Computed values

F at the Rh(111)/3C-SiC(111) coincidence interface with Si-terminated SiC, A = 0.75 nm² per solute, coincidence lattice of 4:3 surface meshes, azimuthal rotation 30°, SiC strained by 0.7% and 0.7% / r2SCAN (remark: this method missed its lab check; an idealized interface, with no sites tried inside the SiC; the conductor would break within itself first) / solute-induced change in the work of separation per solute atom in the Rice-Wang model, solute on the Rh side after fracture (negative = embrittling) -1.42 eV / areal change in interface separation energy caused by the solute, solute left on the Rh surface -0.30 J/m2
wurtzite GaN (space group P63mc, #186), Fe-on-Ga substitution, charge -1, spin 2, about Cs symmetry, nucleus: Ga with 4 N at 1.91 to 1.97 Å, 3.18 Å from the atom with the most spin, mean of 2 alike / PBEsol on HSE06 geometries (remark: not a gapped ground state in this method) / ⁶⁹Ga quadrupole coupling constant -12.2 MHz / Voronoi spin population of the atom 0.007 electrons
c-Si, Co on a lattice site, charge state -1, free-carrier scattering neglected / r²SCAN + T-matrix and Boltzmann transport (remark: this method missed its lab check on dopants that give free carriers; rough, as it's largely extrapolated to long waves; rough, as its electronic state depends on the k-points; its structure depends on the supercell's size) / phonon thermal conductivity at room temperature and a defect density of 1 × 10²¹ cm⁻³ 17.2 W/(m·K)
wurtzite GaN doped with 8.33% B on the cation sites, (0001) thin film, in-plane biaxial strain +2%, one Ga44B4N48 quasirandom supercell, homogeneous ferroelectric switching along the path through the planar h-BN-like configuration / HSE06 on r²SCAN+rVV10 geometries / calculated band-gap energy (at the transition state) 3.3 eV
tungsten impurity at the CSL Σ5 (210)[001] symmetric tilt boundary in fcc copper, on a Cu site at a distance of 1.1 Å from the grain boundary plane, 1 solute atom per 0.86 nm² of boundary / r2SCAN (remark: this method missed its lab check) / impurity segregation energy with respect to the substitutional position in bulk Cu (negative = attractive) 0.21 eV
MFM capacitor at 0 V (ferroelectric: Pca21 Hf0.5Zr0.5O2 (111), both electrodes: Pd (111)), 6 cation planes in the ordered alloy film, lattice mismatch taken up by straining the fcc palladium, sharp-interface monodomain model, polarization relative to the cubic fluorite parent / TASK on r²SCAN+rVV10 geometries (remark: not checked against measurements) / out-of-plane electric field in the film (negative when opposite to the polarization) -1.2 MV/cm
amorphous In-Ga-Zn-O (In:Ga:Zn = 4:2:3), O atom (bonded to 2 In and 1 Ga; 2.46 Å from the defect) at an O vacancy (charge +2; the missing O was bonded to 1 In, 2 Ga and 1 Zn; nearest metals In at 2.2 Å, Ga at 2.2 Å, Ga at 2.4 Å, Zn at 3.1 Å and Ga at 3.2 Å) / LAK on r²SCAN geometries (remark: such values missed their lab check; a learned potential made the glass; the structure isn't a minimum in HSE06) / ¹⁷O C_Q 5.27 MHz
GaF3(01-12) with one added GaF3 unit, reaction GaCl2* + F* → GaFCl2(g) at the added Ga atom (originally bonded to 6 F), 2.01 nm² supercell / r²SCAN+rVV10 (remark: not checked against measurements) / desorption energy of the etching product 2.65 eV
BaAg5 (space group P6/mmm) / PBEsol + Boltzmann transport (remark: the same calculation in r2SCAN missed its lab check) / ρph along the a axis at 295 K 37.0 micro-ohm cm / c-axis phonon-limited resistivity at 295 K 12.2 micro-ohm cm / direction-averaged phonon-limited resistivity at 295 K 22.1 micro-ohm cm
amorphous In-Ga-Zn-O (In:Ga:Zn = 1:1:2), In atom (bonded to 5 O; to 6 O without the defect; 2.46 Å from the defect) at an O vacancy holding one H (charge +1; as H on metal; the missing O was bonded to 2 In and 2 Zn; nearest metals Zn at 1.9 Å, In at 2.1 Å, In at 2.5 Å, Zn at 3.0 Å and Ga at 3.4 Å) / r2SCAN (remark: not checked against measurements; a learned potential made the glass; without the cell's charged background, about 0.2 eV higher per unit of positive charge; with the core hole its sign may differ) / initial-state ΔBE(In 1s) vs. the In mean in the defect-free film 0.78 eV / In 1s binding energy shift in the initial-state approximation, relative to the same atom without the defect 0.38 eV
zinc-blende GaAs (space group F-43m), vacancy of As next to interstitial H, in its lowest form at each charge / r2SCAN / relaxation volume ΔV_rel of the +2 charge state, Fermi energy at the valence band edge 12.1 Å3 / ΔV_rel (q = +2, EF = EC) 47.6 Å3 / strain derivative of the defect formation energy, dE_f/dε, for biaxial tension in the (001) plane, q = +2, EF at the VBM -63 meV/% / minimum ∂E_form/∂ε over orientations, uniaxial tension along [110] with lateral relaxation, charge state +2, Fermi level at Ev -35 meV/% / maximum strain derivative of the defect formation energy over orientations, uniaxial tension along [110], charge state +2, Fermi level at the VBM -26 meV/%
near-interface Ge dangling bond with three Ge back-bonds at Al2O3/Ge(001), 0.6 Å into the Ge from interface 2, the lower (001) face of Ge against Al2O3, total charge 0, reaction: Ge• + H2 → Ge-H + H / r²SCAN+rVV10 (remark: one path at one site in one model; the released atom ends up bonded, not free; an end point may not be fully relaxed; not checked against measurements) / forward activation energy 1.39 eV
amorphous In-Ga-Zn oxide (In:Ga:Zn = 5:1:3), O atom (bonded to 1 In and 3 Zn; 3.77 Å from the defect) at an O vacancy holding one H (charge -1; as H on metal; the missing O was bonded to 2 In, 1 Ga and 1 Zn; nearest metals Ga at 2.0 Å, In at 2.2 Å, In at 2.2 Å, Zn at 2.3 Å and In at 3.4 Å) / r2SCAN (remark: not checked against measurements; a learned potential made the glass; it may ionize in a larger cell; metals trap two of the electrons, and in HSE06 such forms are almost never as stable as charge +1; without the cell's charged background, about 0.2 eV higher per unit of positive charge; with the core hole its sign may differ) / initial-state ΔBE(O 1s) vs. the O mean in the defect-free film -0.07 eV / O 1s binding energy shift in the initial-state approximation, relative to the same atom without the defect -0.18 eV
CH2C(O)CC(CH)O(ads) → CH2C(O)CCO(ads) + CH(ads) on Ir(211) / RPBE//rev-vdW-DF2 / Ea from the adsorbed reactant 1.31 eV
amorphous Al2O3 with 7.2 OH per nm², reaction [C2F3O2]* + MoO2Cl2 → Cl* + [C2F3O2]MoO2Cl* at a full inhibitor layer of CF3COOH (bound by CF3COOH + OH* → C2O2F3* + H2O; 3.6 per nm²), less one molecule per cell,, 1.11 nm² cell, gas at 10 Pa / transition-state theory on optB88-vdW//r²SCAN+rVV10 (remark: not checked against measurements; in the adsorbed product the ligand only bridges to the surface; one patch of a glass that a learned potential made; the product can fall back, so it assumes a further step that takes 1 s; the slab has a lower form; with estimated vibrations) / lg(r_net / s⁻¹) per site, competing pathways excluded, T = 250 °C -16.5 / lg(r_net / s⁻¹) per site, competing pathways excluded, T = 400 °C -16.1 / lg(r_net / s⁻¹) per site, competing pathways excluded, T = 550 °C -15.8
interstitially F-doped (113) twin boundary of C54-TiSi2, coverage of 1.4 solute atoms per nm², with c the longest axis and a the shortest / r2SCAN (remark: not checked against measurements) / E_seg (best site, relative to the matching site in bulk TiSi2, negative if bound) -2.58 eV